Computed values

| crystal | space group | case | theory | result |
|---|---|---|---|---|
| NiSnP | P21/c | (010) surface, slab: large | DFT (r2SCAN) | adsorption energy of C by r2SCAN 2.96 eV; adsorption energy of O by r2SCAN 0.02 eV; adsorption energy of C less that of O by r2SCAN 2.934 eV |
| Sr$_{3}$Ni$_{4}$Ge$_{4}$ (strontium nickel germanide) | Immm, No. 71 | - | DFT (r2SCAN) | adsorption energy of C by r2SCAN 2.583 eV; adsorption energy of C less that of CH3 by r2SCAN 2.49 eV |
| Pd3Se2 | R32 | (10-11) surface | DFT (r2SCAN) | adsorption energy of C by r2SCAN 3.508 eV; adsorption energy of CH3 by r2SCAN 1.00 eV; adsorption energy of C less that of CH3 by r2SCAN 2.51 eV |
| Pt$_{7}$Cu intermetallic | Fm$\bar{3}$m, No. 225 | (111) facet | DFT (r2SCAN) | adsorption energy of C by r2SCAN 1.414 eV; adsorption energy of CH3 by r2SCAN 0.26 eV; adsorption energy of C less that of CH3 by r2SCAN 1.15 eV |
| L11 PtCu(01$\bar{1}$2) | R$\bar{3}$m, No. 166 | - | DFT (r2SCAN) | adsorption energy of C by r2SCAN 2.446 eV; adsorption energy of CH3 by r2SCAN 0.38 eV; adsorption energy of C less that of CH3 by r2SCAN 2.06 eV |
| Pd$_{12}$SnBi$_{3}$ intermetallic | P4/mmm, No. 123 | (114) facet | DFT (r2SCAN) | adsorption energy of C by r2SCAN 3.496 eV; adsorption energy of CH3 by r2SCAN 1.01 eV; adsorption energy of C less that of CH3 by r2SCAN 2.48 eV |
| Pr3Ni4As4 | Immm | (001) surface, slab: large | DFT (r2SCAN) | adsorption energy of C by r2SCAN 2.653 eV |
| Mn$_{2}$Co$_{3}$Si (manganese cobalt silicide) | P$\bar{3}$m1, No. 164 | (10$\bar{1}$2) facet, slab: large | DFT (r2SCAN) | adsorption energy of C by r2SCAN 1.31 eV; adsorption energy of CO by r2SCAN -2.45 eV; adsorption energy of C less that of CO by r2SCAN 3.76 eV |